First-principles data

polar orthorhombic (Pca21) ZrO2 with Ga on 3.12% of the cation sites and Ta on 3.12% of the cation sites, no applied stress, one SQS realization with cell contents Zr30GaTaO64 by r2SCAN+rVV10 → effective coordination number of Ga 5.5, mean bond length of Ga 2.018 Å, effective coordination number of Zr 6.7, mean bond length of Zr 2.143 Å, effective coordination number of Ta 6.5, mean bond length of Ta 2.041 Å